Calculated properties

HSE06 gives an yttrium-on-zirconium substitution complexed with a silicon-on-zirconium substitution in monoclinic ZrO₂ (space group P2₁/c) a metastable (−/2−) thermodynamic transition level above the valence band edge of 5.12 eV and a metastable (−/2−) thermodynamic transition level below the conduction band edge of 0.09 eV.